Computed values

Task: estimate the HSE result for Ba2SrTaO6 (P21/c).
Answer: highest O on-site moment magnitude within atom-centered spheres 0.25 μB

Q: What does HSE give for Am1 Ba1 Mn2 O5 (P4/mmm, No. 123)?
A: The highest Am on-site moment magnitude within atom-centered spheres is 5.53 μB and the highest Mn on-site moment magnitude within atom-centered spheres is 3.73 μB.